DFT results

| Compound | Symmetry | System | Theory | Drude plasma frequency [eV] |
|---|---|---|---|---|
| PbS17Sn2Zn17 | P3m1 | wavelength: 555, thickness: 200 | r2SCAN, from the optical spectrum | 2.23 |
| CaSe4Zr2 | P2/m | - | r2SCAN, from the optical spectrum | 3.66 |